DFT results

HfPdCu (I4mm) by DFT-r2SCAN => density of states within about 0.2 eV of the Fermi level 0.358 states/eV per atom, mean Fermi velocity 5.356 10⁵ m/s, Drude plasma energy (mean over directions) 4.441 eV, Drude plasma energy (in the basal plane) 4.681 eV, Drude plasma energy (along c) 3.919 eV, resistivity times mean free path, ρλ (mean over directions) 15.11 10⁻¹⁶ Ω m²
tetragonal Li2TlI3 (P-4m2, No. 115), at 1 GPa by DFT-r2SCAN => volume 32.9 Å³ per atom
monoclinic ordered Cd0.25Zn0.5Hg0.25Se0.25Te0.75 (Cm, No. 8) by N12 => longitudinal speed of sound in a polycrystal 3.332 km/s, transverse speed of sound in a polycrystal 1.737 km/s, elastic Debye temperature 186.3 K
Cs2PbClBr5 (I4mm) by HISS+SOC => computed band gap 1.63 eV